{"formula": "supported Rh_4 cluster on bare m-WO3(001)", "case": "prior to any reaction with the substrate", "xc": "r²SCAN+rVV10", "remark": "this method missed its lab check", "energy of the heaped or upright form relative to the flat-lying form [eV]": 0.20}
{"formula": "clean IrO2(110) surface with an adsorbed Mo_5 cluster", "case": "prior to any reaction with the substrate", "xc": "r²SCAN+rVV10", "remark": "this method missed its lab check; rests on an intact structure that is metastable against reacting with the surface; the thin slab distorts", "energy of the heaped or upright form relative to the flat-lying form [eV]": -0.01}
{"formula": "clean ZrN(100) surface with an adsorbed Ta_5 cluster", "case": "prior to any reaction with the substrate", "xc": "RPBE", "remark": "the same calculation in r2SCAN+rVV10 missed its lab check; the program warned about an electronic state", "energy of the heaped or upright form relative to the flat-lying form [eV]": -0.50}
{"formula": "Mg_6 cluster adsorbed on Ag(111)", "case": "prior to any reaction with the substrate", "xc": "RPBE", "remark": "the same calculation in r2SCAN+rVV10 missed its lab check", "energy of the heaped or upright form relative to the flat-lying form [eV]": 0.08}
{"formula": "clean GaAs(110) surface with an adsorbed Sn_2 cluster", "case": "prior to any reaction with the substrate", "xc": "PBEsol", "remark": "the same calculation in r2SCAN+rVV10 missed its lab check", "energy of the heaped or upright form relative to the flat-lying form [eV]": 1.46}
{"formula": "Ru_2/SiO2(101) (α-cristobalite, 2.4 OSiMe3 nm⁻², 2.4 OH nm⁻²)", "case": "prior to any reaction with the substrate", "xc": "rev-vdW-DF2", "remark": "the same calculation in r2SCAN+rVV10 missed its lab check; may include a change of the surface itself; an atom lies within the surface; rests on an intact structure that is metastable against reacting with the surface; the flat form isn't level", "energy of the heaped or upright form relative to the flat-lying form [eV]": 0.16}
{"formula": "adsorbed rhenium cluster of 2 atoms on single-layer MoTe2", "case": "prior to any reaction with the substrate", "xc": "rev-vdW-DF2", "remark": "the same calculation in r2SCAN+rVV10 missed its lab check; rests on an intact structure that is metastable against reacting with the surface", "energy of the heaped or upright form relative to the flat-lying form [eV]": -0.50}
{"formula": "clean RuAl(110) surface with an adsorbed Al_6 cluster", "case": "prior to any reaction with the substrate", "xc": "RPBE", "remark": "the same calculation in r2SCAN+rVV10 missed its lab check; a larger cell may hold a lower, longer shape", "energy of the heaped or upright form relative to the flat-lying form [eV]": 0.98}
{"formula": "a 2-atom Mn cluster on monolayer 1T-HfS2", "case": "unreacted with the surface", "xc": "r²SCAN+rVV10", "remark": "this method missed its lab check", "energy of the heaped or upright form relative to the flat-lying form [eV]": 0.70}
{"formula": "Bi_5 cluster adsorbed on Rh(111)", "case": "prior to any reaction with the substrate", "xc": "RPBE", "remark": "the same calculation in r2SCAN+rVV10 missed its lab check; a larger cell may hold a lower, longer shape", "energy of the heaped or upright form relative to the flat-lying form [eV]": 2.55}
{"formula": "cluster of 4 Re atoms on pristine, unpassivated wurtzite ZnO(10-10)", "case": "prior to any reaction with the substrate", "xc": "HSE06+D3(BJ)//r²SCAN+rVV10", "remark": "the same calculation in r2SCAN+rVV10 missed its lab check; rests on an intact structure that is metastable against reacting with the surface; the program warned about an electronic state", "energy of the heaped or upright form relative to the flat-lying form [eV]": 1.12}
{"formula": "Mn_4 on F-terminated TiN(111), F filling every site of the next N layer", "case": "prior to any reaction with the substrate", "xc": "r²SCAN+rVV10", "remark": "this method missed its lab check; rests on an intact structure that is metastable against reacting with the surface; the program warned about an electronic state; an idealized termination", "energy of the heaped or upright form relative to the flat-lying form [eV]": -0.54}